Simulation summary

Rb2NaAuO2 in I4/mmm was studied in r²SCAN, where its computed E_g^dir equals 1.55 eV. KCoIO6 in C2/c was studied in r2SCAN+U, where its mean atomic volume equals 14.4 Å³/atom. Within r2SCAN+rVV10, Cs2KP7 in P1 is found to have a volumetric mass density of 2.75 g/cm^3 and an atomization energy per atom of 3.23 eV/atom. Within GGA-PBEsol, Zr3Cr4Ge4 in I4/mmm is found to have a ΔE_f of -0.42 eV/atom. Within r2SCAN+U, TbMnMoO6 in C2/m (remark: 4f moments left out) is found to have a largest atom-resolved magnetic moment of 2.98 μ_B, a spontaneous magnetization of 0.00 T, an absolute value of the spin polarization at E_F of 0.0 % and an energy advantage of parallel spin alignment over the best alternative arrangement of -16 meV per magnetic atom. Rb2SrP4O12 in I-4 was studied in r²SCAN, where its ΔE_f equals -2.60 eV/atom. K2SnBi in Pbcm was studied in r²SCAN, where its mean atomic volume equals 37.4 Å³/atom. K2Ti2O5 (potassium dititanate) in C2/m was studied in r²SCAN, where its volumetric mass density equals 3.01 g/cm^3, its energy relative to competing phases equals 0 meV/atom and its atomization energy per atom equals 5.72 eV/atom. K2LiCoH6 in Fm-3m was studied in r²SCAN, where its volumetric mass density equals 2.24 g/cm^3, its energy relative to competing phases equals 85 meV/atom and its atomization energy per atom equals 2.50 eV/atom. Within r2SCAN+rVV10, BaGdTh2As4 in R-3m is found to have a shear elastic modulus of 46 GPa and a Young's modulus (Y) of 114 GPa. Tc3Co3BP2 in P-62m was studied in GGA-PBE, where its ΔE_f equals -0.43 eV/atom. Within DD-r2SCANH with spin-orbit coupling, LiAuF2 in R-3m is found to have an energy by which the lowest direct gap exceeds the band gap with the DD-r2SCANH functional of 1.23 eV.